amorphous WO$_3$, OH coverage 4.1 nm⁻² (native WOx model), reaction Hacac → acac* + H* (by O-H scission; Hacac = acetylacetone (enol)), 1.46 nm² cell by rev-vdW-DF2//r2SCAN+rVV10 (remark: not checked against measurements; one patch of a glass that a learned potential made) => reaction energy from the separated reactants to the adsorbed products -1.09 eV